Simulation summary

## orthorhombic YCrO₃, (100) facet, d_slab = 5.6 Å
PBE results
remark: not the ground state
surface energy σ: 1.36 J/m2

## ordered Mg₀.₅Zn₀.₅O (C2, monoclinic), neutral vacant magnesium site (site 2 of 3), cell size N_atoms = 36
PBEsol results
average outward displacement of the defect's nearest neighbors: 0.233 angstrom
maximum change in position of a host atom: 0.315 angstrom

## RuCoNiGe₆ (ruthenium cobalt nickel germanide) (Imm2, orthorhombic), (110) facet, d_slab = 9.8 Å
r2SCAN+rVV10 results
remark: doubtful: it includes the strain energy of another functional's geometry
surface energy σ: 1.17 J/m2

## ordered Mg₀.₇₅Zn₀.₂₅O (Pm3̄m, cubic), substitutional bismuth on the magnesium site, x_Bi = 16.7%
vdW-DF-C09 results
theoretical widest DOS gap near the Fermi level EF: 1.657 eV
theoretical E_gap (HOMO-LUMO): 0.000 eV

## Hf3ZrSe8 (C2/m), sheet, 2 layers
r2SCAN+D3(BJ) results
theoretical lowest direct band-gap energy E_dir: 0.857 eV

## InAlSb2 (Pmm2), Zn substituting for In, 1 in 8
PBE results
remark: doubtful
ΔE_sub: -0.09 eV

## intermetallic FeCoNi (I4mm, tetragonal)
PET-OMat-S (machine-learned potential) results
E_form: -0.01 eV per atom

## ordered ZnS₀.₅Se₀.₅ (P3m1, trigonal)
PET-OMAD-S (machine-learned potential) results
volume: 20.8 Å³ per atom

## Mg3Zn5O8 (Pm), Y substituting for Mg (site 2 of 3), 1 in 6
LDA results
remark: doubtful: it includes the strain energy of another functional's geometry
ΔE_sub: -1.08 eV

## KCl (potassium chloride), (001) facet, d_slab = 12.4 Å
PBEsol results
mean distance to the closest neighbouring atom: 3.101 angstrom
distance between the top and bottom atomic planes of the slab: 9.375 angstrom
minimum distance between any two atoms: 3.091 angstrom

## ordered Si₀.₅Ge₀.₅ (P3m1, trigonal), substitutional antimony on the germanium site (site 3 of 8), x_Sb = 4.17%
GFN1-xTB (tight binding) results
theoretical E_gap (HOMO-LUMO): 0.000 eV

## ordered GaSe₀.₇₅S₀.₂₅ (P3m1, trigonal), neutral vacant gallium site (site 1 of 4), supercell size: 32 atoms, reference: pure elements
MACE-MPA-0+D3(BJ) (machine-learned potential) results
E_form: 2.47 eV

## LiCl (lithium chloride), (101̄0)-oriented film, roughly 14 Å in thickness, outermost Cl sites occupied by I
HSE06@PBE results
theoretical lowest direct band-gap energy E_dir: 4.335 eV

## beta-Sn₃N₄ (P6₃/m, hexagonal), (0001) facet, d_slab = 3.4 Å
PBEsol results
electron affinity (EA): 4.90 eV

## FeCr₂O₄ (iron chromium oxide) (Fd3̄m, cubic)
PBE results
largest atomic spin magnetic moment: 3.387 Bohr magnetons

## Ti₂NO (R3̄m, rhombohedral), (112̄0) facet, d_slab = 9.0 Å
BLYP results
work function φ: 2.98 eV